Computed values

Task: estimate the DFT-PBEsol result for the band of the antisymmetric B-H stretch of BH2 bonded to two Ge (one mode per cell) at the reacting site after the step B2H6(g) → BH3* + BH3(g) (at the two atoms of one dimer (bare Ge and bare Ge)) on otherwise H-covered Si(001)-2×1, with its top layer of Ge (2.4 nm² supercell) (remark: the product may have lower forms).
Answer: d_avg of the bonds involved in the stretching mode 1.208 Å